Hf<sub>2</sub>La<sub>2</sub>O<sub>7</sub> (Cmc2<sub>1</sub>), negative charge carriers (e⁻)
functional: r2SCAN + spin-orbit coupling
Seebeck coefficient at 600 K (doping 1e+18 per cm³): -668 μV/K
Seebeck coefficient at 600 K (doping 1e+19 per cm³): -470 μV/K
Seebeck coefficient at 600 K (doping 1e+20 per cm³): -272 μV/K
Seebeck coefficient at 600 K (doping 1e+21 per cm³): -79 μV/K

In2SeS2 (P-3m1), electrons
functional: HSE06 + spin-orbit coupling
Seebeck coefficient at 600 K (doping 1e+18 per cm³): -517 μV/K
Seebeck coefficient at 600 K (doping 1e+19 per cm³): -321 μV/K
Seebeck coefficient at 600 K (doping 1e+20 per cm³): -143 μV/K
Seebeck coefficient at 600 K (doping 1e+21 per cm³): -42 μV/K

Sn<sub>4</sub>TeS<sub>3</sub> (Pm), negative charge carriers (e⁻)
functional: r2SCAN + spin-orbit coupling
remark: The undoped crystal's own electrons and holes change the coefficient by 10 μV/K or more up to 10¹⁸ per cm³ at 600 K and up to 10¹⁹ at 900 K, and the second set's often at heavier doping and lower temperature too. Those values hang on the gap, and on giving electrons and holes the same relaxation time. r2SCAN usually makes a gap too narrow. HSE06 gives these bands a gap of 0.67 eV
Seebeck coefficient at 600 K (doping 1e+18 per cm³): -479 μV/K
Seebeck coefficient at 600 K (doping 1e+19 per cm³): -400 μV/K
Seebeck coefficient at 600 K (doping 1e+20 per cm³): -216 μV/K
Seebeck coefficient at 600 K (doping 1e+21 per cm³): -97 μV/K

TiZr<sub>2</sub>Mg<sub>3</sub>N<sub>6</sub> (C2/m), p-type transport
functional: HSE06 + spin-orbit coupling
Seebeck coefficient at 600 K (doping 1e+18 per cm³): 673 μV/K
Seebeck coefficient at 600 K (doping 1e+19 per cm³): 476 μV/K
Seebeck coefficient at 600 K (doping 1e+20 per cm³): 288 μV/K
Seebeck coefficient at 600 K (doping 1e+21 per cm³): 130 μV/K